Calculated properties

When a neutral vacancy on the Ir sublattice in rhombohedral Na2LiIrCl6 [R3, rhombohedral] (calculated in a cell of 40 atoms) is calculated with r2SCAN+D3(BJ)-ATM, the net μ_spin per cell is 3 μB and the largest local spin magnetic moment μ_spin is 0.452 μB. When substitutional Cr on the Si site in chalcopyrite MgSiAs2 (on 1 of 16 sublattice sites) is calculated with PBEsol, the net μ_spin per cell is 2 μB and the largest local spin magnetic moment μ_spin is 2.046 μB. When a neutral vacancy on the Se sublattice in orthorhombic CrAsSe [Pca21, orthorhombic] (calculated in a cell of 24 atoms) is calculated with LDA (remark: doubtful), the net μ_spin per cell is 24 μB and the largest local spin magnetic moment μ_spin is 3.494 μB. We ran PBEsol on Sb substituting for Sn (site 2 of 4) in ZrMn6AlSn5 [P-6m2] (20% Sb) and found that its net μ_spin per cell is 12.53 μB and its largest local spin magnetic moment μ_spin is 2.237 μB. We ran PBEsol+D3(BJ) on substitutional Ga on the Hg site in tetragonal Rb2HgO2 [I4/mmm, tetragonal] (on 1 of 9 sublattice sites) and found that its net μ_spin per cell is 1 μB and its largest local spin magnetic moment μ_spin is 0.272 μB. When a neutral interstitial Cu atom in orthorhombic Cd4Zn3Te7 [Imm2, orthorhombic] (calculated in a cell of 28 atoms) is calculated with LDA (remark: doubtful: the moment doesn't fit the electron count, so bands are partly filled on this k-mesh), the net μ_spin per cell is 0.698 μB and the largest local spin magnetic moment μ_spin is 0.154 μB. When substitutional Zn on the Li site in hexagonal RbLiCrO4 [P63, hexagonal] (on 1 of 6 sublattice sites) is calculated with PBEsol, the net μ_spin per cell is 1 μB and the largest local spin magnetic moment μ_spin is 0.190 μB. When substitutional Se on the Te site (next to 1 Ag, 1 In and 2 Mn) in triclinic AgMnInTe3 [P1, triclinic] (on 1 of 18 sublattice sites) is calculated with PBEsol, the net μ_spin per cell is 0.000 μB and the largest local spin magnetic moment μ_spin is 4.135 μB. When Bi substituting for S in BeCd3S4 [P-43m] (1 in 16) is calculated with r2SCAN+D3(BJ)-ATM, the net μ_spin per cell is 1 μB and the largest local spin magnetic moment μ_spin is 0.198 μB. We ran r²SCAN on a neutral Cu vacancy in CuGeF6 [P-1] (32-atom cell) and found that its net μ_spin per cell is 5 μB and its largest local spin magnetic moment μ_spin is 1.204 μB. When substitutional Cl on the O site (site 6 of 6) in monoclinic Ca2LaNbO6 [Pc, monoclinic] (on 1 of 24 sublattice sites) is calculated with PBEsol, the net μ_spin per cell is 0.980 μB and the largest local spin magnetic moment μ_spin is 0.335 μB. We ran PBEsol on a neutral vacancy on the F sublattice (site 1 of 2) in rhombohedral Cs2NaVF6 [R-3m, rhombohedral] (calculated in a cell of 40 atoms) and found that its net μ_spin per cell is 9 μB and its largest local spin magnetic moment μ_spin is 1.923 μB. When substitutional Ni on the Ge site in L12 Fe3Ge (on 1 of 8 sublattice sites) is calculated with SOGGA (remark: doubtful), the net μ_spin per cell is 54 μB. We ran HSE06 on substitutional Bi on the Se site (next to 3 Cd and 3 Mg) in trigonal MgCd2SSe2 [P3m1, trigonal] (on 1 of 18 sublattice sites) (remark: doubtful) and found that its net μ_spin per cell is 1 μB. We ran AM05 on a neutral vacancy on the C sublattice in hexagonal YAlCO [P63mc, hexagonal] (calculated in a cell of 32 atoms) (remark: doubtful) and found that its net μ_spin per cell is 0.123 μB and its largest local spin magnetic moment μ_spin is 0.019 μB. When neutral interstitial Cl in monoclinic RbBeCl3 [C2/m, monoclinic] (calculated in a cell of 30 atoms) is calculated with r2SCAN+D3(BJ), the net μ_spin per cell is 1 μB and the largest local spin magnetic moment μ_spin is 0.368 μB. We ran HSE06 on a neutral vacancy on the Cs sublattice in monoclinic CsAuZnSe2 [C2/m, monoclinic] (calculated in a cell of 30 atoms) (remark: doubtful) and found that its net μ_spin per cell is 0.000 μB and its largest local spin magnetic moment μ_spin is 0.000 μB. When substitutional Bi on the S site in chalcopyrite AgInS2 (on 1 of 16 sublattice sites) is calculated with LDA, the net μ_spin per cell is 0.926 μB and the largest local spin magnetic moment μ_spin is 0.494 μB. When a neutral Fr vacancy in FrCuCl3 [C2/c] (30-atom cell) is calculated with r²SCAN, the net μ_spin per cell is 7 μB and the largest local spin magnetic moment μ_spin is 0.680 μB. When Pb substituting for Ga in CuGaO2 [Pna21] (1 in 8) is calculated with vdW-DF2 (remark: doubtful), the net μ_spin per cell is 0.000 μB and the largest local spin magnetic moment μ_spin is 0.000 μB. When substitutional F on the O site (site 3 of 3) in trigonal Mg3Pb3P2TeO14 [P321, trigonal] (on 1 of 28 sublattice sites) is calculated with r2SCAN+rVV10, the net μ_spin per cell is 1 μB and the largest local spin magnetic moment μ_spin is 0.183 μB. When a neutral vacancy on the O sublattice (next to 1 Rh) in trigonal Ba3Rh2BiO9 [P-3m1, trigonal] (calculated in a cell of 30 atoms) is calculated with r²SCAN, the net μ_spin per cell is 4 μB and the largest local spin magnetic moment μ_spin is 0.730 μB. When substitutional Bi on the W site (site 1 of 3) in hexagonal ordered WSe0.5Te1.5 [P-6m2, hexagonal] (on 1 of 12 sublattice sites) is calculated with rVV10 (remark: doubtful: the moment doesn't fit the electron count, so bands are partly filled on this k-mesh), the net μ_spin per cell is 0.647 μB and the largest local spin magnetic moment μ_spin is 0.202 μB. We ran r2SCAN+rVV10 on substitutional Ru on the Sn site in stannite Cu2HgSnTe4 (on 1 of 4 sublattice sites) and found that its net μ_spin per cell is 0.000 μB and its largest local spin magnetic moment μ_spin is 0.000 μB. When substitutional N on the O site (site 2 of 2) in rhombohedral Sc2VAlO6 [R3, rhombohedral] (dopant: N, 16.7%) is calculated with r²SCAN, the net μ_spin per cell is 1 μB and the largest local spin magnetic moment μ_spin is 0.816 μB. When substitutional Ta on the Y site in hexagonal delafossite YCuO2 (on 1 of 8 sublattice sites) is calculated with r²SCAN (remark: doubtful), the net μ_spin per cell is 0.188 μB and the largest local spin magnetic moment μ_spin is 0.376 μB. When substitutional S on the O site (site 1 of 3) in monoclinic Cd2Mn3O8 [C2/m, monoclinic] (on 1 of 16 sublattice sites) is calculated with r²SCAN (remark: not the ground state), the net μ_spin per cell is 18 μB and the largest local spin magnetic moment μ_spin is 2.729 μB. We ran MS0 on substitutional Yb on the Lu site in zircon-type LuVO4 (on 1 of 6 sublattice sites) (remark: 4f moments left out) and found that its net μ_spin per cell is 0.000 μB and its largest local spin magnetic moment μ_spin is 0.000 μB. When substitutional Mn on the Sc site (4-fold site) in monoclinic Sc3Al3N2O6 [C2/m, monoclinic] (on 1 of 6 sublattice sites) is calculated with PBEsol+SOC, the net μ_spin per cell is 3.999 μB, the largest local spin magnetic moment μ_spin is 3.593 μB and the largest single-atom μ_orb (magnitude) is 0.036 μB. We ran SCAN+rVV10 on a neutral vacancy on the Nb sublattice in cubic Mg4AlNbO8 [F-43m, cubic] (calculated in a cell of 56 atoms) and found that its net μ_spin per cell is 5 μB and its largest local spin magnetic moment μ_spin is 0.717 μB. We ran r2SCAN+rVV10 on substitutional Cr on the Pd site in pyrite-type PdN2 (on 1 of 16 sublattice sites) (remark: doubtful: the moment doesn't fit the electron count, so bands are partly filled on this k-mesh) and found that its net μ_spin per cell is 3.407 μB and its largest local spin magnetic moment μ_spin is 2.745 μB. We ran rVV10 on a neutral vacancy on the Co sublattice in monoclinic CoCNO2H5Cl2 [C2/c, monoclinic] (calculated in a cell of 48 atoms) and found that its net μ_spin per cell is 11 μB and its largest local spin magnetic moment μ_spin is 2.733 μB.